Calculated properties

Formula & Space group & Method & Calculated band gap [eV] \\
\hline
Hg$_5$BeS$_3$Se$_3$ & P3m1 & HSE06 & 0.25 \\
BaMoSe$_4$ & I4$_1$/a & evGW0@r2SCAN & 1.88 \\